We ran PBEsol on the (100) surface of CoPd3 (space group I4/mmm) (5.7 Å film) and found that its calculated band-gap energy is 0.00 eV.